According to r²SCAN+rVV10, germanium-silicon-tellurium-sulfur glass (5 at.% Ge, 15 at.% Si, 45 at.% Te and 35 at.% S) (remark: a learned potential made the glass; the alloy has partly unmixed; this method failed its lab check; its conductivities tend to be low) has a harmonic Allen-Feldman heat conductivity at 300 K of 0.129 W/(m·K) and a heat diffusivity at 300 K of 0.113 mm²/s.
According to r²SCAN+rVV10, germanium-antimony-tellurium-selenium glass (16 at.% Ge, 19 at.% Sb, 22 at.% Te and 43 at.% Se) (remark: a learned potential made the glass; this method failed its lab check; its conductivities tend to be low) has a harmonic Allen-Feldman heat conductivity at 300 K of 0.139 W/(m·K) and a heat diffusivity at 300 K of 0.112 mm²/s.
At the r²SCAN+rVV10 level, Al24.9Sr10.2Ti5.7O59.1 glass (remark: a learned potential made the glass; this method failed its lab check; its conductivities tend to be low) shows a harmonic Allen-Feldman heat conductivity at 300 K of 0.937 W/(m·K) and a heat diffusivity at 300 K of 0.424 mm²/s.
According to r²SCAN+rVV10, Al29Y5.9Ti4.3O60.9 glass (remark: a learned potential made the glass; this method failed its lab check; its conductivities tend to be low) has a harmonic Allen-Feldman heat conductivity at 300 K of 1.28 W/(m·K) and a heat diffusivity at 300 K of 0.513 mm²/s.
At the r²SCAN+rVV10 level, germanium-antimony-tellurium glass (35 at.% Ge, 32 at.% Sb and 33 at.% Te) (remark: a learned potential made the glass; this method failed its lab check; its conductivities tend to be low) shows a harmonic Allen-Feldman heat conductivity at 300 K of 0.165 W/(m·K) and a heat diffusivity at 300 K of 0.127 mm²/s.
At the r²SCAN+rVV10 level, Ti24.8Ta4.8Zn4.4O66 glass (remark: a learned potential made the glass; this method failed its lab check; its conductivities tend to be low) shows a harmonic Allen-Feldman heat conductivity at 300 K of 1.04 W/(m·K) and a heat diffusivity at 300 K of 0.396 mm²/s.
According to r²SCAN+rVV10, amorphous Ta46Ti31Pb23 oxide (remark: a learned potential made the glass; this method failed its lab check; its conductivities tend to be low) has a harmonic Allen-Feldman heat conductivity at 300 K of 0.624 W/(m·K) and a heat diffusivity at 300 K of 0.287 mm²/s.
According to r²SCAN+rVV10, germanium-silicon-tellurium-selenium glass (27 at.% Ge, 24 at.% Si, 23 at.% Te and 26 at.% Se) (remark: a learned potential made the glass; this method failed its lab check; its conductivities tend to be low) has a harmonic Allen-Feldman heat conductivity at 300 K of 0.166 W/(m·K) and a heat diffusivity at 300 K of 0.126 mm²/s.
At the r²SCAN+rVV10 level, Hf19.4Nb11.9O68.7 glass (remark: a learned potential made the glass; this method failed its lab check; its conductivities tend to be low) shows a harmonic Allen-Feldman heat conductivity at 300 K of 0.786 W/(m·K) and a heat diffusivity at 300 K of 0.328 mm²/s.
At the r²SCAN+rVV10 level, amorphous Zr33Hf27Y21Ti19 oxide (remark: a learned potential made the glass; this method failed its lab check; its conductivities tend to be low) shows a harmonic Allen-Feldman heat conductivity at 300 K of 0.922 W/(m·K) and a heat diffusivity at 300 K of 0.365 mm²/s.
At the r²SCAN+rVV10 level, amorphous Zn50Ge30In20 oxide (remark: a learned potential made the glass; this method failed its lab check; its conductivities tend to be low) shows a harmonic Allen-Feldman heat conductivity at 300 K of 0.671 W/(m·K) and a heat diffusivity at 300 K of 0.273 mm²/s.
At the r²SCAN+rVV10 level, amorphous Si32Te63Se5 (remark: a learned potential made the glass; this method failed its lab check; its conductivities tend to be low) shows a harmonic Allen-Feldman heat conductivity at 300 K of 0.121 W/(m·K) and a heat diffusivity at 300 K of 0.113 mm²/s.
According to r²SCAN+rVV10, germanium-arsenic-selenium glass (11 at.% Ge, 11 at.% As and 78 at.% Se) (remark: a learned potential made the glass; this method failed its lab check; its conductivities tend to be low) has a harmonic Allen-Feldman heat conductivity at 300 K of 0.131 W/(m·K) and a heat diffusivity at 300 K of 0.102 mm²/s.
At the r²SCAN+rVV10 level, Si25.7Ca11.5O62.8 glass (remark: a learned potential made the glass; this method failed its lab check; its conductivities tend to be low) shows a harmonic Allen-Feldman heat conductivity at 300 K of 0.814 W/(m·K) and a heat diffusivity at 300 K of 0.440 mm²/s.
According to r²SCAN+rVV10, Hf24.8Ba6.4Ti4.3O64.5 glass (remark: a learned potential made the glass; this method failed its lab check; its conductivities tend to be low) has a harmonic Allen-Feldman heat conductivity at 300 K of 0.682 W/(m·K) and a heat diffusivity at 300 K of 0.296 mm²/s.
At the r²SCAN+rVV10 level, Ta21.3Zr6.8Nb1.5O70.5 glass (remark: a learned potential made the glass; this method failed its lab check; its conductivities tend to be low) shows a harmonic Allen-Feldman heat conductivity at 300 K of 0.696 W/(m·K) and a heat diffusivity at 300 K of 0.315 mm²/s.
At the r²SCAN+rVV10 level, arsenic-sulfur glass (16 at.% As and 84 at.% S) (remark: a learned potential made the glass; this method failed its lab check; its conductivities tend to be low) shows a harmonic Allen-Feldman heat conductivity at 300 K of 0.161 W/(m·K) and a heat diffusivity at 300 K of 0.120 mm²/s.
At the r²SCAN+rVV10 level, arsenic-tellurium-selenium glass (39 at.% As, 13 at.% Te and 48 at.% Se) (remark: a learned potential made the glass; this method failed its lab check; its conductivities tend to be low) shows a harmonic Allen-Feldman heat conductivity at 300 K of 0.142 W/(m·K) and a heat diffusivity at 300 K of 0.107 mm²/s.
According to r²SCAN+rVV10, germanium-selenium glass (14 at.% Ge and 86 at.% Se) (remark: a learned potential made the glass; this method failed its lab check; its conductivities tend to be low) has a harmonic Allen-Feldman heat conductivity at 300 K of 0.128 W/(m·K) and a heat diffusivity at 300 K of 0.101 mm²/s.
According to r²SCAN+rVV10, Si38.9Zr2.9O7.6N50.7 glass (remark: a learned potential made the glass; this method failed its lab check; its conductivities tend to be low) has a harmonic Allen-Feldman heat conductivity at 300 K of 1.26 W/(m·K) and a heat diffusivity at 300 K of 0.619 mm²/s.
At the r²SCAN+rVV10 level, amorphous Ge17Ag5Se50S28 (remark: a learned potential made the glass; this method failed its lab check; its conductivities tend to be low) shows a harmonic Allen-Feldman heat conductivity at 300 K of 0.144 W/(m·K) and a heat diffusivity at 300 K of 0.105 mm²/s.
At the r²SCAN+rVV10 level, arsenic-antimony-tellurium-selenium glass (12 at.% As, 19 at.% Sb, 38 at.% Te and 31 at.% Se) (remark: a learned potential made the glass; this method failed its lab check; its conductivities tend to be low) shows a harmonic Allen-Feldman heat conductivity at 300 K of 0.145 W/(m·K) and a heat diffusivity at 300 K of 0.118 mm²/s.
According to r²SCAN+rVV10, amorphous Hf80Mg12Sr8 oxynitride with 6% N (remark: a learned potential made the glass; this method failed its lab check; its conductivities tend to be low) has a harmonic Allen-Feldman heat conductivity at 300 K of 0.804 W/(m·K) and a heat diffusivity at 300 K of 0.322 mm²/s.
At the r²SCAN+rVV10 level, Zr20.4La10.5Si4.2O64.9 glass (remark: a learned potential made the glass; this method failed its lab check; its conductivities tend to be low) shows a harmonic Allen-Feldman heat conductivity at 300 K of 0.822 W/(m·K) and a heat diffusivity at 300 K of 0.356 mm²/s.